{"compound": "HfO8Si2Th", "space_group": "I-4m2, tetragonal", "system": "O-site N (site 1 of 2), 1 in 24", "method": "GGA-PBEsol", "total spin moment ms of the cell [Bohr magnetons]": 1, "maximum local spin moment [Bohr magnetons]": 0.437}
{"compound": "B6Ni20Sn3", "space_group": "Fm-3m, cubic", "system": "neutral missing Ni atom (14-fold site), 29-atom cell", "method": "r²SCAN", "remark": "doubtful", "total spin moment ms of the cell [Bohr magnetons]": 0.008}
{"compound": "orthorhombic H2Sr", "system": "Sr-site K, 1 in 8", "method": "PBE+D3(BJ)", "remark": "doubtful", "total spin moment ms of the cell [Bohr magnetons]": 0.114, "maximum local spin moment [Bohr magnetons]": 0.004}
{"compound": "galaxite (Al2MnO4)", "system": "Mn-site Bi, 1 in 8", "method": "r²SCAN+rVV10", "total spin moment ms of the cell [Bohr magnetons]": 4, "maximum local spin moment [Bohr magnetons]": 3.921}
{"compound": "ordered Si0.5Ge2.5N4", "space_group": "Pm, monoclinic", "system": "neutral missing N atom (site 3 of 8), 28-atom cell", "method": "r²SCAN", "remark": "doubtful", "total spin moment ms of the cell [Bohr magnetons]": 0.497, "maximum local spin moment [Bohr magnetons]": 0.077}
{"compound": "ReSTe", "space_group": "I-4m2, tetragonal", "system": "neutral missing S atom, 24-atom cell", "method": "PBE0", "remark": "doubtful", "total spin moment ms of the cell [Bohr magnetons]": 0.500, "maximum local spin moment [Bohr magnetons]": 0.780}
{"compound": "As4GeSiZn2", "space_group": "I-4, tetragonal", "system": "Ge-site Fe, 1 in 4", "method": "r²SCAN+rVV10", "total spin moment ms of the cell [Bohr magnetons]": 4, "maximum local spin moment [Bohr magnetons]": 3.314}
{"compound": "Ge3Si3N8", "space_group": "Cc", "system": "In substituting for Ge (site 1 of 3), 1 in 6", "method": "r²SCAN", "remark": "doubtful", "total spin moment ms of the cell [Bohr magnetons]": 0.494, "maximum local spin moment [Bohr magnetons]": 0.175}
{"compound": "Al5GaP6", "space_group": "C222, orthorhombic", "system": "neutral P self-interstitial, 24-atom cell", "method": "GGA-PBE", "remark": "doubtful", "total spin moment ms of the cell [Bohr magnetons]": 0.404, "maximum local spin moment [Bohr magnetons]": 0.058}
{"compound": "Cd3SeTe2", "space_group": "Cm, monoclinic", "system": "Se-site Sb, 1 in 5", "method": "GGA-PBE", "remark": "doubtful", "total spin moment ms of the cell [Bohr magnetons]": 0.217, "maximum local spin moment [Bohr magnetons]": 0.032}
{"compound": "HfSi4C5", "space_group": "I-4", "system": "B substituting for C (next to 4 Si), 1 in 20", "method": "r²SCAN+rVV10", "total spin moment ms of the cell [Bohr magnetons]": 1, "maximum local spin moment [Bohr magnetons]": 0.178}
{"compound": "demicheleite-(Br) (BiBrS)", "space_group": "Pnma, orthorhombic", "system": "neutral S antisite on the Br site, 24-atom cell", "method": "DFT-LDA", "total spin moment ms of the cell [Bohr magnetons]": 1, "maximum local spin moment [Bohr magnetons]": 0.345}
{"compound": "ordered In0.75Al0.25N", "space_group": "P3m1, trigonal", "system": "neutral missing N atom (site 4 of 4), 32-atom cell", "method": "GGA-PBEsol", "remark": "doubtful", "total spin moment ms of the cell [Bohr magnetons]": 0.239, "maximum local spin moment [Bohr magnetons]": 0.008}
{"compound": "S4SbV", "space_group": "P-6m2, hexagonal", "system": "Sb-site Ge, 1 in 4", "method": "PBE+D3(BJ)", "remark": "doubtful", "total spin moment ms of the cell [Bohr magnetons]": 2.275}
{"compound": "CsGaS2-mC16", "space_group": "C2/c", "system": "neutral Ga vacancy, 32-atom cell", "method": "GGA-PBE", "remark": "doubtful", "total spin moment ms of the cell [Bohr magnetons]": 1}
{"compound": "MoTe2", "system": "Te-site As in a sheet, 7.14% As", "method": "GGA-PBEsol", "remark": "doubtful: the moment doesn't fit the electron count, so bands are partly filled on this k-mesh", "total spin moment ms of the cell [Bohr magnetons]": 0.554, "maximum local spin moment [Bohr magnetons]": 0.097}
{"compound": "N3Nb2V", "space_group": "Pmn21, orthorhombic", "system": "neutral missing N atom (next to 4 Nb and 2 V), 24-atom cell", "method": "GGA-PBE", "total spin moment ms of the cell [Bohr magnetons]": 1.071, "maximum local spin moment [Bohr magnetons]": 0.399}
{"compound": "Se2V", "system": "vanadium-site Nb in a sheet, under +1.5% of biaxial strain in its plane, 8.33% Nb", "method": "GGA-PBEsol", "remark": "not the ground state; doubtful", "total spin moment ms of the cell [Bohr magnetons]": 5.848, "maximum local spin moment [Bohr magnetons]": 0.539}
{"compound": "Al2GaInN4", "space_group": "P3m1, trigonal", "system": "Ga-site Zn, 1 in 4", "method": "HSEsol", "remark": "doubtful", "total spin moment ms of the cell [Bohr magnetons]": 0.000, "maximum local spin moment [Bohr magnetons]": 0.111}
{"compound": "Al6C3N2", "space_group": "R-3m, rhombohedral", "system": "N-site Si, 1 in 6", "method": "GGA-PBE", "remark": "doubtful: the moment doesn't fit the electron count, so bands are partly filled on this k-mesh", "total spin moment ms of the cell [Bohr magnetons]": 0.753, "maximum local spin moment [Bohr magnetons]": 0.085}
{"compound": "MgInAlO4", "space_group": "R3m", "system": "neutral Mg-on-Al antisite, 28-atom cell", "method": "GGA-PBEsol", "total spin moment ms of the cell [Bohr magnetons]": 0.999, "maximum local spin moment [Bohr magnetons]": 0.121}
{"compound": "O3SrTi", "space_group": "P4/mmm, tetragonal", "system": "O-site N (site 2 of 2), under +1.5% of biaxial strain in the (001) plane, 1 in 18", "method": "GGA-PBEsol", "total spin moment ms of the cell [Bohr magnetons]": 1, "maximum local spin moment [Bohr magnetons]": 0.458}
{"compound": "Cs2Na2STe", "space_group": "P4mm, tetragonal", "system": "S-site As, 1 in 4", "method": "PBE+D3", "total spin moment ms of the cell [Bohr magnetons]": 1, "maximum local spin moment [Bohr magnetons]": 0.693}
{"compound": "ordered Mg0.5Cd0.5F2", "space_group": "Cmmm, orthorhombic", "system": "F-site O (4-fold site), under +1.5% of biaxial strain in the (010) plane ({110} on the underlying tetragonal axes), 25% O", "method": "mBJ", "total spin moment ms of the cell [Bohr magnetons]": 1, "maximum local spin moment [Bohr magnetons]": 0.788}